Computed values

monoclinic In<sub>3</sub>Ga<sub>2</sub>Al<sub>3</sub>As<sub>8</sub> (Cm, monoclinic), neutral missing In atom (site 2 of 3), 48 atoms per supercell, pure elements as reference by MACE-MPA-0 (machine-learned potential) -> formation energy E<sub>f</sub> 1.91 eV
tetragonal RhPt(110) (I4<sub>1</sub>/amd, tetragonal), t<sub>film</sub> = 8.2 Å by rev-vdW-DF2 (remark: doubtful: it includes the strain energy of another functional's geometry) -> surface energy γ 2.63 J m⁻²
tetragonal Ag<sub>2</sub>CdGeS<sub>4</sub> (I-42m, tetragonal), Mn on the Ag site, 1 out of 8 by DFT-r2SCAN -> a 5.651 Å, unit-cell parameter c 11.56 Å, mean dopant-site bond length (CN = 4) 2.422 Å, per-atom volume change ΔV/V<sub>0</sub> 0.233 %
rhombohedral Sc<sub>3</sub>Al<sub>2</sub>N<sub>5</sub> (R-3m, rhombohedral), S on the N site (site 3 of 3), 1 out of 20 by DFT-r2SCAN -> a 3.095 Å, unit-cell parameter c 37.83 Å, mean dopant-site bond length (CN = 6) 2.347 Å, per-atom volume change ΔV/V<sub>0</sub> 2.855 %
orthorhombic Sb (Imma, orthorhombic) by HLE17 -> theoretical E<sub>g</sub> 0.00 eV; vs experiment: Sb (amorphous): band gap 0.1 eV
Al2GeTe (I-42d) by PET-OMat-S (machine-learned potential) -> volume per atom 27.5 Å³/atom
L12 VCo<sub>3</sub>, Re on the vanadium site, 1 out of 8 by DFT-r2SCAN -> a 3.484 Å, mean dopant-site bond length (CN = 12) 2.470 Å, per-atom volume change ΔV/V<sub>0</sub> 0.716 %
orthorhombic LaCoRhPt<sub>3</sub> (Imma, orthorhombic) by DFT-PBEsol (remark: not the ground state) -> magnetic moment per atom 0.21 μB per atom
tetragonal Sc<sub>3</sub>GeN(100) (P4/mbm, tetragonal), t<sub>film</sub> = 6.1 Å by DFT-HSE06 -> density of states N(E) averaged over approximately E<sub>F</sub> ± 0.2 eV 0.573 states/eV per atom
hexagonal RhAl<sub>2</sub> (P-62m, hexagonal), Pd on the Rh site (site 1 of 2), doped with 5.56% palladium by DFT-PBEsol -> density of states N(E) averaged over approximately E<sub>F</sub> ± 0.4 eV 0.307 states/eV per atom
CaYPd6 (P4/mmm) by SCAN+rVV10 -> density of states N(E) averaged over approximately E<sub>F</sub> ± 0.4 eV 0.716 states/eV per atom
Nb2Ru6B (Fm-3m), (111) surface, 18.2 Å film by HSE12 (remark: doubtful: it includes the strain energy of another functional's geometry) -> surface energy γ 3.08 J m⁻²